With DFT (LDA), we obtain for cubic Bi3Y4As (space group Pm-3m, cubic) (remark: doubtful: it includes the strain energy of another functional's geometry) an excess enthalpy over a mechanical mixture of Fm-3m YAs and Fm-3m YBi of 64.55 meV per atom.